Simulation summary

At the PBEsol on HSE06 geometries level, a H_i-O_C pair in 4H-SiC (4H polytype, charge 0, spin 1/2, on the quasi-cubic site of C, about C1 symmetry, nucleus: Si with 1 H at 1.74 Å and 3 C at 1.86 to 1.89 Å, with the most spin) (remark: this charge is never the stable one; the isotropic part lacks core polarization) shows a ²⁹Si isotropic hyperfine coupling constant of -318 MHz and a ²⁹Si dipolar hyperfine coupling T (A∥ = a_iso + 2T) of -37.2 MHz. At the r2SCAN on HSE06 geometries level, Au on Si's site next to C on Si's site in diamond cubic Si (Fd-3m) (charge 0, spin 1/2, about Cs symmetry, nucleus: Si with 4 Si at 2.35 to 2.38 Å, 5.86 Å from the atom with the most spin, mean of 2 alike) (remark: the isotropic part lacks core polarization) shows a ²⁹Si isotropic hyperfine coupling constant of -21.8 MHz and a ²⁹Si dipolar hyperfine coupling T (A∥ = a_iso + 2T) of -3.95 MHz. At the r2SCAN on HSE06 geometries level, Si_N in β-Si3N4 (charge +2, spin 1/2, on the N site with 3 Si at a mean 1.73 Å, about C1 symmetry, nucleus: Si with 3 N at 1.70 to 1.72 Å and 1 Si at 2.22 Å, 2.22 Å from the atom with the most spin) (remark: the isotropic part lacks core polarization) shows a ²⁹Si isotropic hyperfine coupling constant of -17.7 MHz and a ²⁹Si dipolar hyperfine coupling T (A∥ = a_iso + 2T) of -4.51 MHz. At the hybrid DFT (HSE06) level, a H_i-v_Si pair in zinc-blende SiGe (F-43m) (an ordered alloy, charge -1, spin 1, about C3v symmetry, nucleus: Si with 4 Ge at 2.40 to 2.43 Å, 2.43 Å from the atom with the most spin, mean of 6 alike) (remark: the isotropic part lacks core polarization) shows a ²⁹Si isotropic hyperfine coupling constant of -14.2 MHz and a ²⁹Si dipolar hyperfine coupling T (A∥ = a_iso + 2T) of -3.04 MHz.